First-principles data

- gas-phase dissociative electron attachment e⁻ + YHEt2 → YEt2⁻ (rearranged) + H: r²SCAN-D4//ωB97X-D3(BJ) (remark: not checked against measurements) thermochemical threshold energy at 0 K 2.44 eV
- α-Al2O3 in R-3c, Mn on the Al site, best-case growth conditions for incorporation, μ_Mn = -2.46 eV and μ_Al = -5.38 eV with the elemental standard states as zero: r²SCAN with HSE06 band edges (remark: not checked against measurements) formation energy with Fermi level at valence band top (charge +1) -2.61 eV, formation energy with Fermi level at valence band top (charge 0) 0.68 eV, formation energy with Fermi level at valence band top (charge -1) 4.94 eV, formation energy with Fermi level at valence band top (charge -2) 13.55 eV, formation energy with Fermi level in mid gap 0.68 eV